{"compound": "Si(100)-(2×1), with one NH2 and one H on each dimer, and every NH2 on the same side of the row", "system": "recoil ejection of Si(NH2) from the surface, COM kick to Si(NH2) along the outward normal, E_recoil = 8.5 eV, 3 Si-Si bonds to slab, group's Si at depth 2.25 Å from topmost atom, A_cell = 1.18 nm², T = 0 K, one run", "method": "r2SCAN molecular dynamics", "change in potential energy ΔU at t = 107.12 fs [eV]": 6.50, "change in potential energy ΔU at t = 137.97 fs [eV]": 6.69}
{"compound": "bare Pt(111) slab", "system": "one impact of a neutral 4 eV Xe atom, incidence angle 45° from the surface normal, impact parameters 1.17 and 1.94 Å to two top-layer Pt atoms, slab at 0 K, depth measured from the topmost host atom, positive inward", "method": "r2SCAN molecular dynamics", "remark": "one trajectory, not a mean", "change in potential energy ΔU at t = 401.3 fs [eV]": 0.65, "change in potential energy ΔU at t = 443.3 fs [eV]": 0.73}
{"compound": "amorphous SiO2 with 4.1 Si-CH3 per nm²", "system": "recoil ejection of CH3 from the surface, CH3 with 1 C-Si bond to the surface given 4.993 eV of translational energy straight out along the normal, its C starting 0.82 Å under the highest atom, single run in a 1.45 nm² cell at 0 K", "method": "r2SCAN molecular dynamics", "remark": "a learned potential made the glass", "change in potential energy ΔU at t = 6.85 fs [eV]": 1.17, "change in potential energy ΔU at t = 14.71 fs [eV]": 2.52, "change in potential energy ΔU at t = 26.71 fs [eV]": 3.68, "change in potential energy ΔU at t = 43.21 fs [eV]": 4.10}
{"compound": "bare W(110)", "system": "one impact of a neutral 25 eV Cl atom, incident along the normal, on a line that passes 0.87 Å from W at the top and 0.84 Å from W 2.1 Å below the top, slab at 0 K, depths below the host's highest atom, negative above it", "method": "r2SCAN molecular dynamics", "remark": "one trajectory, not a mean", "change in potential energy ΔU at t = 110.6 fs [eV]": 7.26, "change in potential energy ΔU at t = 278.6 fs [eV]": 4.19}